Computed values

[DFT-r2SCAN] Cu4Al3 [R3m]: cell parameter a = 2.721 angstrom, lattice constant c = 43.10 angstrom
[DFT-HSE06] RhBr3, S substituting for Br in a sheet, 1 in 24: cell parameter a = 6.321 angstrom, z_max − z_min of the atomic positions = 2.920 angstrom, ⟨d⟩ from the doped site to its 2 NNs = 2.237 angstrom, areal strain based on area per atom = -0.468 %